{"formula": "a-GeSe₂", "case": "reaction Se-Se + HBr → Se-Br + H-Se of one molecule with one Se-Se bond, at one 2.41 Å bond picked for a low transition state, with the attacked Se bonded to 1 Ge and 1 Se, and the leaving Se to 1 Ge and 1 Se at an angle of 86° to the bond, before the molecule comes", "xc": "r2SCAN+rVV10", "remark": "a learned potential made the glass", "Bader charge of the attacked Se [e]": -0.24, "Bader charge of the leaving Se [e]": -0.33}